Computed values

At the HSE06 level, lithium azide (LiN₃) [#12] shows a calculated direct band gap of 5.60 eV, a calculated density of 1.84 g/cm³ and an energy above the convex hull of competing phases of 89 meV per atom. Experiment gives LiN3 (C2/m) a density of 1.83 g/cm³ (298 K).
At the HSE06 level, LuRbCs₂F₆ [#225] shows a calculated direct band gap of 8.22 eV.
According to HSE06, CsBrCl₂ [#166] has a calculated direct band gap of 3.88 eV.
According to HSE06, Ba₃HBr₅ [#38] has a calculated direct band gap of 4.65 eV.